First-principles data

When surface-bound Ru(CH3NC(CH3)NCH2) on RuAl (100), Al-terminated is calculated with rev-vdW-DF2, the shortest Ru–Al bond length between adsorbate and surface is 2.44 Å, the minimum Ru(ads)-Ru(surf) bond distance is 2.83 Å, the shortest N–Al bond length between adsorbate and surface is 1.96 Å, the d(Ru–C) in the adsorbate is 2.07 Å, the longest C-N bond length in the adsorbate is 1.46 Å and the C-C bond length of the adsorbed species is 1.51 Å.